Computed values

Cu2 O5 S1 (C2/m, monoclinic), bismuth substitutional on copper (4-fold site), 12.5% Bi by r²SCAN => net μ<sub>spin</sub> per cell 6 μB, largest on-site spin moment 0.691 μB
ordered Cd<sub>0.6</sub>Hg<sub>0.4</sub>Te (Imm2, orthorhombic), (100) surface plane, 9.2 Å film by r²SCAN => calculated smallest direct gap 1.391 eV
Fe2 Ni1 Pd3, (100)-oriented film, about 12 Å thick ({112} on the underlying tetragonal axes) by r²SCAN => electron work function 4.27 eV
Au1 Ba1 Bi1 Se3 (P2<sub>1</sub>/m, monoclinic) by HSE => electron effective mass m* 0.29 m₀
Bi1 Hf1 O6 Sr2 (P2<sub>1</sub>/c, monoclinic), (010) surface plane, 11.9 Å film by r²SCAN+rVV10 => VBM depth below vacuum 5.41 eV
Al2 B2 Fe3 (Cmmm, orthorhombic), (110) surface plane, 5.7 Å film by HISS => calculated energy band gap 0.00 eV
Sb4 Te3 (R-3m, rhombohedral), zirconium substitutional on antimony (6-fold site), 1 in 16 by mBEEF (remark: doubtful: it includes the strain energy of another functional's geometry) => energy of substitution -1.71 eV
Al4 Co1 Ni2 Ru1 (P4/mmm, tetragonal), neutral aluminum on the cobalt site, 32-atom cell by r²SCAN+rVV10 => DOS near E<sub>F</sub> (about ±0.4 eV) 0.286 states/eV per atom, spin polarization P close to the Fermi level 7.72 %, net μ<sub>spin</sub> per cell 3.674 μB, largest on-site spin moment 1.109 μB
Mo1 Si2 Ta2 (P4/mbm, tetragonal), (100) surface plane, 13.1 Å film by HSE => electron work function 4.59 eV
AlB2-type chromium diboride, phosphorus substitutional on boron, 25% P by r²SCAN => DOS near E<sub>F</sub> (about ±0.4 eV) 0.362 states/eV per atom, spin polarization P close to the Fermi level 24.77 %, net μ<sub>spin</sub> per cell 3.869 μB, largest on-site spin moment 2.082 μB
Co1 La1 Ni1 (P-6m2, hexagonal), neutral native cobalt interstitial, 24-atom cell by GGA-PBEsol => spin polarization P close to the Fermi level -4.42 %, net μ<sub>spin</sub> per cell 0.683 μB, largest on-site spin moment 0.305 μB
Cu1 S3 Sc1 Sn1 (P2<sub>1</sub>/m, monoclinic), mercury substitutional on copper, 1 in 6 by HSE (remark: doubtful: it includes the strain energy of another functional's geometry) => energy of substitution 2.48 eV
ScPtAgIn, (110) film, about 12 Å thick by GGA-PBEsol (remark: doubtful) => DOS near E<sub>F</sub> (about ±0.2 eV) 0.506 states/eV per atom
Ca3 Fe1 N3 (P6<sub>3</sub>/m, hexagonal) by r²SCAN => DOS near E<sub>F</sub> (about ±0.4 eV) 0.230 states/eV per atom, largest on-site spin moment 1.990 μB
V4Mo5 (I4/mmm), (100) surface, 9.1 Å film by HSE => calculated energy band gap 0.00 eV
V3Rh7 (C2/m), (100) surface, 13.3 Å film by r²SCAN => mean NN distance 2.524 Å, vertical distance between the film's topmost and bottommost nuclei 11.82 Å, min. internuclear distance 2.383 Å
Au1 Cu1 O4 Rb2 (Amm2, orthorhombic) by SCAN0 => calculated energy band gap 3.42 eV
Pt3 S5 Se5 Ti2 (P1, triclinic), tantalum substitutional on titanium (next to 3 S and 3 Se), 1 in 4 by rVV10 => energy of substitution 0.98 eV
Ag2 Ge1 In2 O6 (C2/m, monoclinic) by r²SCAN => lattice constant a 5.431 Å, lattice parameter b 9.467 Å, cell length c 6.272 Å
C2 Co1 La1 (Amm2, orthorhombic), (110) surface plane, 11.8 Å film by r²SCAN+rVV10 => VBM depth below vacuum 3.06 eV
C5 Nb2 Ti3 (R-3m, rhombohedral), neutral carbon vacancy (site 2 of 3), 40-atom cell, from the pure elements by GGA-PBEsol => defect formation enthalpy ΔH<sub>f</sub> 0.67 eV
Ni5 V1 (C2/m, monoclinic), (110) surface plane, 6.3 Å film by HISS => DOS near E<sub>F</sub> (about ±0.2 eV) 0.378 states/eV per atom
Al2 Pt3 (P6<sub>3</sub>/mmc, hexagonal) by MEAM (force field) => Voigt–Reuss–Hill shear modulus 64.10 GPa, Young's modulus (Voigt–Reuss–Hill average) 171.9 GPa, elastic stiffness constant C<sub>11</sub> 281.2 GPa, elastic stiffness constant C<sub>12</sub> 158.6 GPa, elastic stiffness constant C<sub>13</sub> 120.4 GPa, elastic stiffness constant C<sub>33</sub> 267.3 GPa
Ga1 In1 Se1 Te1, atomically thin sheet by HSE (remark: doubtful) => VBM depth below vacuum 5.86 eV
Ge1 S2 Sc5 Se3 (Cm, monoclinic) by HSE12s => calculated energy band gap 0.00 eV
Br1 Cd1 F2 Tl1 (P4mm, tetragonal) by r²SCAN+rVV10 => lattice constant a 4.220 Å, cell length c 6.623 Å, density ρ 6.121 g/cc, mean NN distance 2.403 Å, mean interlayer spacing ⟨d⟩ 6.623 Å
NiCO3 (R-3c), neutral O interstitial, 40-atom cell by PBEsol+U (remark: not the ground state) => calculated widest DOS gap near the Fermi level E<sub>F</sub> 2.702 eV, calculated gap between the highest occupied and lowest unoccupied levels 2.702 eV
As1 Hf1 Sb1 Zr1 (P-6m2, hexagonal), neutral hafnium vacancy, 32-atom cell by optB88-vdW => DOS near E<sub>F</sub> (about ±0.4 eV) 0.447 states/eV per atom
Hf1 S6 Se2 Sn3 (P3m1, trigonal), neutral sulfur on the tin site (site 3 of 3), 36-atom cell by rev-vdW-DF2 => calculated widest DOS gap near the Fermi level E<sub>F</sub> 0.344 eV, calculated gap between the highest occupied and lowest unoccupied levels 0.344 eV
Au1 Co2 Cu1 Ni1 Pt3 (P-1, triclinic) by HSE12 => magnetic moment 0.73 μ_B/atom
F6 Hg1 Na3 (R3, rhombohedral), gold substitutional on mercury, 1 in 4 by r²SCAN => energy of substitution -0.73 eV
Ta4 W5 (P-3m1, trigonal), (10-10) surface plane, 11.7 Å film by HSE => calculated energy band gap 0.00 eV